GGA-PBEsol run on ordered Ge0.625Si0.375 (#8) finished: shortest distance from Si to its first shell of neighbours = 2.357 Å, longest distance from Si to its first shell of neighbours = 2.418 Å